DFT results

At the RPBE level, interstitial C at the asymmetric 48.9° grain boundary (1 -4 0)/(-10 -2 7) (Σ51) in bcc Mo (site ranked 1 of 123 from the most stable by a learned potential, 0.81 solute atoms per nm²) (remark: not checked against measurements) shows a segregation energy relative to the most stable bulk Mo site (negative = bound) of -2.38 eV.